Calculated properties

Mg2GaAl3O8 (R3m), P substituting for O (next to 3 Al and 1 Mg), 1 in 32 by HSE06 => calculated electronic gap between occupied and empty levels 0.701 eV, total spin moment per cell 1 Bohr magnetons, max. atomic spin moment ms 0.331 Bohr magnetons
Ga₅N₂P₂As(100) surface (Imm2, #44), film thickness 5.5 Å by r²SCAN => electron affinity 4.51 eV
Y₄CSeS₂ (P2/m, #10), iodine substitutional on sulfur (site 2 of 2), 1 out of 8 by PET-MAD-S 1.6 (machine-learned potential) => energy of substitution 2.18 eV
Zr2Pt2GaSb (I-42d), (110) surface, 6.6 Å film by PBEsol => surface formation energy 1.87 J/m2
Pt₅Ru₃(110) surface (P4/mmm, #123), film thickness 5.8 Å by r²SCAN => electronic density of states near the Fermi level (within about 0.2 eV) 1.226 states/eV per atom
Sn₃TiS₈ (P3̄m1, #164), bromine substitutional on sulfur (site 3 of 4), 1 out of 24 by HSE06+D3(BJ) (remark: doubtful) => total spin moment per cell 0.500 Bohr magnetons, max. atomic spin moment ms 0.062 Bohr magnetons
RhCrHf₂ (P4/mmm, #123) by PBEsol => lowest ω_opt(Γ) (< 0 if imaginary) 89.40 1/cm
ZnHg₂CdS₄ (I4̄2m, #121), phosphorus substitutional on sulfur, 1 out of 16 by HSE06 => calculated largest energy gap near the Fermi level 1.043 eV, calculated electronic gap between occupied and empty levels 0.000 eV